orthorhombic Sn₂Zn₃O₇ [Cmc2₁, No. 36]
functional: r²SCAN
computed least direct gap: 1.88 eV
computed band gap with spin-orbit coupling: 1.88 eV

AlCl3 [C2/m]
functional: r2SCAN+rVV10
computed least direct gap: 5.86 eV

Cu2ZnSnTe2Se2 [C2]
functional: r2SCAN+rVV10
computed least direct gap: 0.07 eV
computed band gap with spin-orbit coupling: 0.00 eV

orthorhombic WV₂SnO₈ [Cmmm, No. 65]
functional: r2SCAN+U
computed least direct gap: 0.41 eV
computed band gap with spin-orbit coupling: 0.40 eV

zincblende MnS
functional: r²SCAN
computed least direct gap: 2.17 eV

monoclinic Ir₄Sr₇O₁₅ [P2₁, No. 4]
functional: r²SCAN
computed least direct gap: 0.43 eV
computed band gap with spin-orbit coupling: 0.41 eV

cubic GaYF₆ [Fm3̄m, No. 225]
functional: r²SCAN
computed least direct gap: 7.61 eV

rhombohedral WScSr₂O₆ [R3̄, No. 148]
functional: r2SCAN+U
computed least direct gap: 1.46 eV
computed band gap with spin-orbit coupling: 0.85 eV